| Crystal | System | Theory | Remark | Result |
|---|---|---|---|---|
| tetragonal Hf0.5Zr0.5O2 (P42/nmc) doped with nitrogen on 9.38% of the anion sites, charge-balanced by oxygen vacancies on 4.69% of the O sites | stress-free, one quasi-random Hf16Zr16O55N6 cell | HSE06 | not checked against measurements | shortest edge of the pseudocubic cell 5.074 Å; middle edge of the pseudocubic cell 5.082 Å; longest edge of the pseudocubic cell 5.138 Å |
| reconstruction of the clean β-phase Si3N4 (0001) face, with 2.0 N removed per nm² and 3 Cl put in place of each | 1.50 nm² cell | HSE06//r2SCAN+rVV10 | a rebuilt layer, which a real surface needn't reach | shift of the vacuum level from the unmodified surface (against the potential deep in the slab) 0.40 eV |
| α-cristobalite SiO2(101) with 4.9 single silanols per nm² | Si atom (in C2H9N2Si; bonded to N and 2 C, and to O of the surface) of the adsorbed product of the step O-SiMe2(NMe2)* + N2H4 → O-SiMe2(NHNH2)* + HNMe2 (earlier: SiMe2(NMe2)2 binds at O-H and loses NMe2 as HNMe2), coverage 0.61 per nm² | r2SCAN on r2SCAN+rVV10 geometries | the product may have lower forms | Bader charge of Si (ground state) 2.98 e; Bader charge of Si (with the core hole, counting its charge) 2.51 e; adsorbate's gain of Bader electrons with the core hole (which overstates the charge transfer) 0.20 |
| reaction MoCp(CO)2(NO)* → Mo(CO)2(NO)* + (Cp)* on Mo(321) precovered with 1.8 (Cp) per nm² | 1.67 nm² cell | harmonic transition-state theory on r2SCAN+rVV10//rev-vdW-DF2 | the same calculation in rev-vdW-DF2 missed its lab check on clean surfaces' barriers; the barrier may be far too high, as the path may not begin at the reactant's lowest pose; may be too fast, as any rise to the separated fragments isn't counted | log10 of the reaction probability per collision from the gas (300 °C, if the layer doesn't block it) 0.0 |